| Crystal | Symmetry | Functional | Remark | ω_max(Γ) [cm^-1] |
|---|---|---|---|---|
| C20H8Cl4N2 | P21/c | r²SCAN+D3(BJ) | without LO-TO splitting | 3222 |
| MnPtPdCu | F-43m | DFT-PBEsol | not the ground state; without LO-TO splitting | 227 |
| Zn2Ge2As3P | C2 | MACE-MPA-0 (machine-learned potential) | without LO-TO splitting | 332 |
| HfTiAs | P-62m | PET-OMAD-S (machine-learned potential) | without LO-TO splitting | 322 |
| CsBrCl6 | C2/m | DFT-PBEsol | without LO-TO splitting | 448 |
| BaSrFeSbO6 | F-43m | SevenNet-0 (machine-learned potential) | without LO-TO splitting | 720 |
| KIrS2 | P-3m1 | r²SCAN+D3(BJ) | without LO-TO splitting | 352 |
| HfPdAu | I4mm | PET-OMat-S (machine-learned potential) | without LO-TO splitting | 165 |